Co3CuO4 (I4/mmm) | r2SCAN+U | V/N 9.6 Å³ per atom
K5Te12Ti6 (C2/m) | r2SCAN+rVV10 | density ρ 4.79 g/cm3 | formation energy ΔEcp relative to the most competing phases 15 meV per atom | energy of cohesion 3.80 eV atom⁻¹ | total density of states (TDOS) at EF 0.20 per eV per atom